Ni2PdSn (space group Fm-3m) was studied in r2SCAN, where its unscreened Drude plasma frequency ħω_p equals 6.40 eV, its energy of the lowest-lying plasmon equals 13.65 eV, its plasmonic figure of merit −ε′/ε″ at 633 nm equals 0.46, its fraction of incident sunlight absorbed by an opaque specimen equals 37 %, its VLT (10 nm film) equals 36 % and its average imaginary part of the interband relative permittivity (800–2500 nm) equals 18.

La2Ir5P2 (space group P4/mmm) was studied in r2SCAN, where its unscreened Drude plasma frequency ħω_p equals 3.30 eV, its minimum Drude plasma frequency over polarization directions equals 1.97 eV, its energy of the lowest-lying plasmon equals 16.14 eV, its plasmonic figure of merit −ε′/ε″ at 633 nm equals 0.05, its fraction of incident sunlight absorbed by an opaque specimen equals 42 % and its VLT (10 nm film) equals 22 %.